Calculated properties

formula  space group  method  AMSET-predicted Seebeck coefficient α at n_h = 10¹⁹ cm⁻³ and T = 300 K [uV/K]
tetragonal NaZnPS4  I-4  AMSET in r²SCAN with spin-orbit coupling  571